Calculated properties

Q: What does r2SCAN give for SrAgAu2Ge in No. 44?
A: The average Bader volume of Sr is 19.2 Å3, the average Bader volume of Ag is 21.0 Å3, the average Bader volume of Au is 26.0 Å3 and the average Bader volume of Ge is 18.9 Å3.

Task: estimate the r2SCAN result for Cr2Ru5 in No. 15.
Answer: average Bader volume of Cr 10.0 Å3 and average Bader volume of Ru 14.7 Å3

Q: What does r2SCAN give for Zr3Rh2AuAl3 in No. 189?
A: The average Bader volume of Zr is 14.2 Å3, the average Bader volume of Rh is 26.3 Å3, the average Bader volume of Au is 30.6 Å3 and the average Bader volume of Al is 11.0 Å3.

Task: estimate the r2SCAN+rVV10 result for CsNaZrSe3 in No. 63.
Answer: average Bader volume of Cs 41.4 Å3, average Bader volume of Na 9.6 Å3, average Bader volume of Zr 14.8 Å3 and average Bader volume of Se 42.3 Å3

Task: estimate the r2SCAN result for SrAu5Al2 in No. 71.
Answer: average Bader volume of Sr 18.8 Å3, average Bader volume of Au 25.8 Å3 and average Bader volume of Al 7.4 Å3

Q: What does r2SCAN+rVV10 give for Sb6O5F8 in No. 1?
A: The average Bader volume of Sb is 20.7 Å3, the average Bader volume of O is 14.3 Å3 and the average Bader volume of F is 15.6 Å3.

Task: estimate the r2SCAN result for Y2Pt5Cu5 in No. 47.
Answer: average Bader volume of Y 14.8 Å3, average Bader volume of Pt 19.9 Å3 and average Bader volume of Cu 13.2 Å3

Task: estimate the r2SCAN result for AuInGa4 in No. 12.
Answer: average Bader volume of Au 23.6 Å3, average Bader volume of In 20.6 Å3 and average Bader volume of Ga 18.1 Å3

Q: What does r2SCAN+rVV10 give for Fr2AgBiCl6 in Fm-3m?
A: The average Bader volume of Fr is 42.6 Å3, the average Bader volume of Ag is 18.2 Å3, the average Bader volume of Bi is 19.9 Å3 and the average Bader volume of Cl is 31.4 Å3.

Q: What does r2SCAN+rVV10 give for KGaThBr6 in P-31c?
A: The average Bader volume of K is 22.4 Å3, the average Bader volume of Ga is 23.8 Å3, the average Bader volume of Th is 21.4 Å3 and the average Bader volume of Br is 43.5 Å3.

Task: estimate the r2SCAN result for HfFeH3 in Cmcm.
Answer: average Bader volume of Hf 12.1 Å3, average Bader volume of Fe 12.4 Å3 and average Bader volume of H 4.8 Å3

Task: estimate the r2SCAN result for AgAl3As2Se2 in No. 115.
Answer: average Bader volume of Ag 23.6 Å3, average Bader volume of Al 7.1 Å3, average Bader volume of As 38.1 Å3 and average Bader volume of Se 34.7 Å3